r2SCAN+rVV10 gives KNaAgSeCl (Cmc2_1) an enthalpy of formation of -1.30 eV atom⁻¹.
r²SCAN gives MgRhO3 (R-3) an enthalpy of formation of -1.67 eV atom⁻¹.
r²SCAN predicts that Ti4MoSi4 (P4_12_12) has an enthalpy of formation of -0.80 eV atom⁻¹.
r2SCAN+U+rVV10 predicts that LiCuO2 (C2/m) has an enthalpy of formation of -1.22 eV atom⁻¹.
r²SCAN gives GaNb2O5 (P2_1/m) an enthalpy of formation of -2.39 eV atom⁻¹.
HSEsol gives RbPb26Se26F (Fm-3m) an enthalpy of formation of -0.66 eV atom⁻¹.
HSE predicts that Na16Si7O20(O2)2 (P1) has an enthalpy of formation of -2.20 eV atom⁻¹.
r²SCAN predicts that Zr21Si6C6N22 (P-3m1) has an enthalpy of formation of -1.54 eV atom⁻¹.
r²SCAN gives Al2Si2B2O5N2(PO4)(OH) (P1) an enthalpy of formation of -2.52 eV atom⁻¹.
r²SCAN gives Ba2Ti3O8 (Pmmn) an enthalpy of formation of -3.36 eV atom⁻¹.
r²SCAN gives L12 YIn3 an enthalpy of formation of -0.53 eV atom⁻¹.
r²SCAN predicts that KZr2O2N (P6_3mc) has an enthalpy of formation of -2.47 eV atom⁻¹.
r2SCAN+U+rVV10 predicts that copper(II) nitrate (P-3) has an enthalpy of formation of -0.40 eV atom⁻¹. As measured, Cu(NO3)2 (phase not stated) has a formation enthalpy of -302.9 kJ/mol (298 K).
GGA-PBEsol predicts that TaWBC (Cmcm) has an enthalpy of formation of -0.60 eV atom⁻¹.
r2SCAN+rVV10 gives Cs2MnSe2 (P4_2/m) an enthalpy of formation of -1.23 eV atom⁻¹.
r2SCAN+rVV10 gives MnW7Se15Br (Cm) an enthalpy of formation of -0.55 eV atom⁻¹.
r²SCAN gives Zr4C3S (P63/mmc) an enthalpy of formation of -1.27 eV atom⁻¹.
r²SCAN predicts that PaAlC2 (P3m1) has an enthalpy of formation of -0.18 eV atom⁻¹.
r²SCAN gives Zn3Re4Si5O6N10 (R3m) (no spin) an enthalpy of formation of -1.13 eV atom⁻¹.
r²SCAN gives Sr5LaAlHf3Ge2O18 (P3) an enthalpy of formation of -3.25 eV atom⁻¹.
HSE gives Pd2PBr (P-4m2) an enthalpy of formation of -0.42 eV atom⁻¹.
r2SCAN+rVV10 gives PdHg2 (Cmmm) an enthalpy of formation of -0.14 eV atom⁻¹.
r2SCAN+rVV10 gives NbSbS2 (P-6m2) an enthalpy of formation of -0.92 eV atom⁻¹.
GGA-PBEsol gives TaMo2C3 (P6_3/mmc) an enthalpy of formation of -0.33 eV atom⁻¹.